Calculated properties

Cu2ZnSiSe4 (I-4), Ga at the Zn position, on 1 of 4 sublattice sites | r2SCAN+D3(BJ)-ATM | ΔE_sub 1.59 eV
LiTi2O4 (I41/amd), Ag at the Li position, on 1 of 4 sublattice sites | PBE | ΔE_sub 4.21 eV
TaNbC2 (Pmma), W at the Nb position, on 1 of 8 sublattice sites | r2SCAN+SOC (remark: doubtful: it includes the strain energy of another functional's geometry) | ΔE_sub 1.37 eV
Zn2SnGeO6 (R3), Ga at the Ge position, on 1 of 4 sublattice sites | r2SCAN (remark: doubtful: it includes the strain energy of another functional's geometry) | ΔE_sub 1.28 eV
In3GaP2As2 (P-4m2), Ge at the Ga position, on 1 of 4 sublattice sites | PBE | ΔE_sub 1.01 eV
G-phase Ti6Ni16Ge7, Mn at the Ti position, on 1 of 6 sublattice sites | PET-OMat-S (machine-learned potential) | ΔE_sub 1.30 eV
TiSi (Cmmm), Mg substituting for Ti, 1 in 16 | PBEsol | ΔE_sub 1.60 eV
In2AlAs2Sb (P3m1), Te at the Sb position, biaxially strained by -1.6% in the ordered crystal's own (0001) plane, 1 out of 4 | PBE (remark: doubtful: it includes the strain energy of another functional's geometry) | ΔE_sub -0.07 eV
CdZn2S3 (I-4m2), Au at the Cd position, on 1 of 5 sublattice sites | PBE | ΔE_sub 2.22 eV
HfZrN2 (Pm), B substituting for N (site 1 of 6), 1 in 12 | PBEsol | ΔE_sub 2.31 eV
HfZrSe3Te (Pm), In at the Zr position, on 1 of 4 sublattice sites | r2SCAN+D3(BJ) | ΔE_sub 3.51 eV
pyrite-type PtSb2 (Pa-3), In substituting for Sb, 1 in 16 | PBE | ΔE_sub 0.65 eV
Mo2SSe3 (P3m1), As at the Se position (site 2 of 3), on 1 of 12 sublattice sites | PBE (remark: doubtful: it includes the strain energy of another functional's geometry) | ΔE_sub 1.36 eV
AlCo (P-6m2), Pt at the Co position, on 1 of 18 sublattice sites | PBEsol | ΔE_sub -1.02 eV
SnGeO4 (Cmmm), In at the Ge position, on 1 of 4 sublattice sites | r2SCAN+rVV10 | ΔE_sub 2.16 eV
Al4PAs2Sb (R3m), Te substituting for Sb, 1 in 4 | PBE+D3(BJ) (remark: doubtful: it includes the strain energy of another functional's geometry) | ΔE_sub 0.11 eV
Pd (Fm-3m), Au substituting for Pd, 1 in 27 | PBE (remark: doubtful: it includes the strain energy of another functional's geometry) | ΔE_sub -0.14 eV
ZrTiSi2 (Pmn21), Ge at the Si position (next to 2 Si, 3 Ti and 4 Zr), on 1 of 16 sublattice sites | r2SCAN | ΔE_sub 0.32 eV
W2Mo2S7Se (Cm), Sb at the W position (site 2 of 2), on 1 of 4 sublattice sites | r2SCAN+D3(BJ)-ATM (remark: doubtful: it includes the strain energy of another functional's geometry) | ΔE_sub 5.54 eV
KPt2Se3 (R-3m), Au substituting for Pt (6-fold site), 1 in 8 | r2SCAN+rVV10 (remark: doubtful: it includes the strain energy of another functional's geometry) | ΔE_sub 1.70 eV
GaAl2P3 (P1), Zn at the Al position (site 2 of 4), on 1 of 8 sublattice sites | PBE | ΔE_sub 1.47 eV
Pt2Pd2GeSi (Cm), Zn substituting for Si (next to 4 Pd and 4 Pt), 1 in 6 | PBEsol | ΔE_sub 1.25 eV
Ge3Si3N8 (Cc), Bi at the Ge position (site 3 of 3), on 1 of 6 sublattice sites | MACE-MPA-0 (machine-learned potential) | ΔE_sub 3.73 eV
BaAlSiH (P3m1), Ti at the Al position, biaxially strained by +0.5% in the ordered crystal's own (0001) plane, 1 out of 9 | PET-OMAD-S (machine-learned potential) | ΔE_sub 0.90 eV